Simulation summary

When Li3PaO4 [I4/mmm] (temperature: 50) is calculated with hybrid DFT (HSE06), the HSE06 κ_ph(50 K) along the crystallographic c axis from the Peierls–Boltzmann equation is 3.11 W m⁻¹ K⁻¹.